{"formula": "Zr2Ru3Ga2", "sg": "C2/m", "xc": "r2SCAN", "position of the reflectivity dip [nm]": 510, "reflectivity at the dip [%]": 49}
{"formula": "RhNiFeMo", "sg": "I-4m2", "xc": "r2SCAN", "real part ε1 of the complex permittivity for 633 nm light": 2.1, "optical dielectric constant (imaginary part, 633 nm)": 37}